DFT results

With SCAN, we obtain for Au₄MnTe₄ in I-42m, #121 (remark: doubtful: it includes the strain energy of another functional's geometry) a heat of formation of -0.2 eV/atom.